First-principles data

a-SiO2 surface at a coverage of 4.1 Si-CH3 nm⁻², etch step (*O)3Si(CH3) + HF(g) + NH3(g) → (*O)2SiF(CH3) + *OH + NH3(g) (HF breaking the Si-O back bond, with NH3 as the proton's relay), Si center with bond distances of 1.61, 1.64 and 1.66 Å to O and 1.84 Å to C before reaction, 1.66 Å bond cleaved, 1.45 nm² simulation cell by rev-vdW-DF2//r2SCAN+rVV10 (remark: r2SCAN+rVV10 missed its lab check on barriers; may include the release of crowding strain; one patch of a glass that a learned potential made; one site of one small amorphous model) → activation barrier (from the adsorbed state) 0.34 eV, transition-state energy (relative to the separated reactants) -0.86 eV, reverse barrier (from the adsorbed products) 1.48 eV